Calculated properties

r²SCAN run on vanadium (space group Im-3m), stretched along [100], otherwise unconstrained (remark: past the first instability in r2SCAN) finished: true stress in tension at 20% strain = 17.1 GPa
PBEsol ΔSCF on r²SCAN+rVV10 geometries run on amorphous HfO₂ surface at a coverage of 6.7 F atoms per nm², Cl atom (bonded to Si, and to Hf of the surface) of intact adsorbed SiMe3Cl, adsorbed at an areal density of 0.84/nm² (remark: not checked against measurements; one small patch, and a learned potential made the glass; the surface is metastable, as it has a lower form) finished: Cl 2p3/2 core-electron binding energy (CEBE) shift referenced to Cl attached to Si in an isolated Si(CH3)3Cl molecule = 0.35 eV
PBE0-D3(BJ)//ωB97X-D3(BJ) run on gas-phase reaction Ru(dmbd)(CO)2 + Si(NH2)4 → RuH(NHSi(NH2)3)(dmbd)(CO)2, second reactant: a molecular model of an amino group; surface modeled: silicon nitride; dmbd: 2,3-dimethylbutadiene (remark: not checked against measurements; the new group bends back onto the metal, which a surface may not allow) finished: ΔHr(T = 298 K) = -25.7 kJ mol⁻¹
r²SCAN+rVV10//rev-vdW-DF2 run on loss of one H atom from adsorbed CCCHCHO to the Ir(100) surface, leaving CCCHCO* and H* (remark: the same calculation in rev-vdW-DF2 missed its lab check) finished: activation barrier relative to the adsorbed reactant = 0.64 eV
PBEsol on HSE06 geometries run on h-boron nitride (space group P6₃/mmc), nitrogen–vacancy complex (N_B–V_B), at the measured lattice, charge -2, spin 1/2, about C1 symmetry, nucleus: B with 3 N at 1.43 to 1.47 Å, 2.46 Å from the atom with the most spin finished: a_iso(¹¹B) = -1.50 MHz, b(¹¹B) (A∥ = a + 2b) = 0.45 MHz, nuclear quadrupole coupling constant of ¹¹B = 3.17 MHz, net unpaired spin inside the atomic Voronoi polyhedron = 0.009 electrons
a mean-field microkinetic model on r²SCAN+rVV10//rev-vdW-DF2 (worse than guessing on published processes) run on thermal ALD of CuAl on Al/Cu-terminated η2-CuAl(001) (axes b < c < a) from [Cu(iPr-amd)]2, then Al(CH3)3, then H2, doses: 10 Pa for 2 s then 100 Pa for 10 s then 100 Pa for 10 s, with 5 s purges, iPr-amd: N,N'-diisopropylacetamidinate (remark: this model missed its lab check; growth from the precursor alone may be false; the precursor already loosens a ligand as it lands; the model has no sink for the precursor's carbon, so any that stays limits growth; saturation is unsure, as dense layers rebuild the surface; the cycles deposit an excess of the co-reactant's metal, with solid C favoured; the co-reactant alone keeps depositing its own metal) finished: net Al GPC at 400 °C = 69 atoms/nm², net Cu GPC at 400 °C = 0.087 atoms/nm²
rev-vdW-DF2 run on H transfer from adsorbed CH₃C(CH₂)NCH₂ to the Ni/Si-terminated NiSi(010) surface (unit cell with b < a < c) to give CH₃C(CH₂)NCH* and H* finished: length of the breaking C-H bond in the transition state = 1.80 angstrom, imaginary frequency of the transition state (magnitude, rigid slab) = 744 cm⁻¹, q_ads(TS), net Bader charge = -1.64 e, ZPE difference between transition state and initial state = -0.17 eV
r²SCAN+rVV10//rev-vdW-DF2 run on cleavage of SiH₃Cl* into SiH₃* + Cl* on a δ-Ni₂Si(100) slab (cell axes b < a < c) terminated by Ni and pre-covered by 13.4 Si per nm², 1.05 nm² surface supercell (remark: the same calculation in rev-vdW-DF2 missed its lab check on clean surfaces' barriers) finished: activation barrier relative to the adsorbed reactant = 0.58 eV, energy of the activated complex relative to the reactant in the gas phase = 0.18 eV
r²SCAN+rVV10 on rescaled r²SCAN geometries run on Ta (space group Im-3m), interstitial P, most stable site, P next to 6 Ta, P taken from P2 gas (remark: not checked against measurements) finished: heat of solution without zero-point correction = -0.98 eV, solution energy including r2SCAN zero-point energy = -0.93 eV
r²SCAN+rVV10 run on anatase TiO2 with 2 In for Ti and 1 Mo for Ti in 16 formula units, lowest arrangement found, stress-free, space group C2, the ideal anatase cell's axes a ≤ b (remark: not checked against measurements; functionals disagree on whether it's polar; the cell is polar, so this may be a frozen ferroelectric's response; includes local shifts around the defects) finished: ionic polarisation using formal charges = 1.5 μC cm⁻²
RPBE on r²SCAN geometries run on RuSi (space group Pm-3m), Y migration by the vacancy mechanism, on Si's site, paired with a vacancy of Si (remark: not checked against measurements) finished: binding energy of the solute–vacancy pair (positive values mean binding) = 0.07 eV
optB88-vdW//rev-vdW-DF2 run on decomposition of CH₃CH₂OH* to CH₂CH₂OH* + H* over Ru(0001) in the presence of coadsorbed cyclopentadienyl (Cp) at 1.9 nm⁻², 1.59 nm² surface supercell (remark: the same calculation in rev-vdW-DF2 missed its lab check on clean surfaces' barriers) finished: activation barrier relative to the adsorbed reactant = 0.86 eV, transition-state energy relative to the separately adsorbed products = 0.92 eV